First-principles data

[rev-vdW-DF2] COOH on Ru(101̄5) precovered with C6H10 (2,3-dimethylbutadiene) at 1.2 per nm², 1.69 nm² cell, dmbd: 2,3-dimethylbutadiene (remark: this method missed its lab check on clean surfaces; the clean surface's cell may differ in width): shift in adsorption energy vs. the clean surface (positive if weaker) = -0.06 eV
[r²SCAN+rVV10//rev-vdW-DF2] MoO₂I₂ on Al-precovered Mo(321) (5.4 Al/nm²), 1.11 nm² cell (remark: the same calculation in rev-vdW-DF2 missed its lab check on clean surfaces; it may split as it lands; the clean surface was searched harder than the layer): shift in adsorption energy vs. the clean surface (positive if weaker) = 1.55 eV
[r²SCAN+rVV10//rev-vdW-DF2] CH₃CHOH on the hfac-covered Rh(111) surface (1.3 hfac nm⁻²), 1.57 nm² cell, hfac: hexafluoroacetylacetonate (remark: the same calculation in rev-vdW-DF2 missed its lab check on clean surfaces; the slab's lower magnetic state isn't used; the clean surface's cell may differ in width): shift in adsorption energy vs. the clean surface (positive if weaker) = -0.30 eV
[rev-vdW-DF2] IrF₆ on O-precovered Ir(211) (7.3 O/nm²), 1.09 nm² cell (remark: this method missed its lab check on clean surfaces; the layer rearranges into a higher form than its reference, and a lower one may exist; an adsorbed state may be short-lived; it binds differently on the clean surface): shift in adsorption energy vs. the clean surface (positive if weaker) = 1.35 eV